DFT results

Within LAK, CdPbF6 (R-3, No. 148) (+1.5% isotropic strain within the (0001) plane) is found to have a calculated minimum vertical band gap of 3.119 eV.